First-principles data

Formula; Symmetry; Theory; Remark; ΔEf [eV per atom]
CuZr2Ge; P4/mmm; MACE-MPA-0 (machine-learned potential); -; -0.4
MgNi2Nb; P4/mmm; DFT (PBEsol); -; -0.1
Al5In2N4As3; Cm; optB86b-vdW; doubtful: it includes the strain energy of another functional's geometry; -0.6
PdBaS2O6; C2/c; AM05; -; -1.6